Calculated properties

4H-SiC, Zr_i migration, charge state 0, unpaired electrons: 2 by hybrid DFT (HSE06) (remark: If the spin changes on the way, to 0 unpaired electrons, the barrier in r2SCAN could be as low as 1.45 eV; If the spin changes on the way, to 0 unpaired electrons, the barrier in HSE06 could be as low as 1.50 eV) => migration barrier in the (0 0 1) plane 1.97 eV
zinc blende GaSb, Mn_i migration, charge state +2, unpaired electrons: 5 by RPA+ on r2SCAN's orbitals => migration energy barrier for 3D percolation 0.45 eV